First-principles data

SnTeSe4 [P2/m] by r2SCAN+rVV10 (remark: without LO-TO splitting) → top zone-centre optical mode 243 cm⁻¹
Cs2TaCl6 [Fm-3m] by r2SCAN+rVV10 (remark: without LO-TO splitting) → top zone-centre optical mode 337 cm⁻¹
AgZn2AlTe4 [I-42m], holes by HSE06 + SOC → Seebeck coefficient S at T = 900 K and doping concentration 1e+18 cm⁻³ 625 μV/K, Seebeck coefficient S at T = 900 K and doping concentration 1e+19 cm⁻³ 427 μV/K, Seebeck coefficient S at T = 900 K and doping concentration 1e+20 cm⁻³ 238 μV/K, Seebeck coefficient S at T = 900 K and doping concentration 1e+21 cm⁻³ 94 μV/K
Ti3O3N2 [Cm] by DFT-r2SCAN → largest longitudinal component of the piezoelectric stress tensor in any direction 1.34 C/m², maximum longitudinal piezoelectric strain constant 4.4 pC/N, largest shear piezoelectric strain coefficient 5.0 pC/N, hydrostatic d coefficient magnitude 4.3 pC/N, longitudinal piezoelectric g constant maximised over direction 10.8 mV m/N, max. thickness-mode k² 1.4 %